an NbOI2-type monolayer of NbOCl2, at +2% biaxial strain, relaxed from a polar start
functional: r2SCAN+rVV10
remark: not checked against measurements
lattice constant along the metal-oxygen chain axis: 3.943 Å
lattice constant along the halogen-bridged axis: 6.814 Å
thickness between its outer atomic planes: 3.87 Å
metal dimerization (long minus short metal-metal distance across the halogen bridges): 0.877 Å
in-plane 2D polarization: 195 pC/m
effective charge of a metal atom over its polar displacement: 9.1 e